amorphous InGaZnO4 of low density (4.75 g/cm³), O atom (bonded to 2 In, 1 Ga and 1 Zn; 3.70 Å from the defect) at an O vacancy holding one H (charge -1; as H on metal; the missing O was bonded to 1 In, 1 Ga and 1 Zn; nearest metals Zn at 1.6 Å, Ga at 2.0 Å, In at 2.5 Å, Ga at 3.2 Å and Zn at 3.7 Å) | r²SCAN (remark: not checked against measurements; a learned potential made the glass; metals trap two of the electrons, and in HSE06 such forms are almost never as stable as charge +1; without the cell's charged background, about 0.2 eV higher per unit of positive charge; with the core hole its sign may differ) | O 1s BE shift (initial state only) vs. mean O BE of the defect-free film: -0.15 eV | O 1s binding energy shift in the initial-state approximation, relative to the same atom without the defect: -0.43 eV